Task: estimate the PET-MAD-S 1.6 (machine-learned potential) result for tetragonal HfTi2N3 in No. 139.
Answer: bulk modulus 239 GPa

Task: estimate the MACE-MPA-0 (machine-learned potential) result for MgZnCdHgSe4 in Pm.
Answer: bulk modulus 44 GPa